Formula  Theory  Remark  Electron barrier [eV]  Hole barrier [eV]
P4/mmm TiAl(001)/I4_1/amd HfSiO4(100) interface  r²SCAN+rVV10 with HSE06 band edges  this method failed a lab check: a barrier's change between two metals on one substrate  2.28  5.01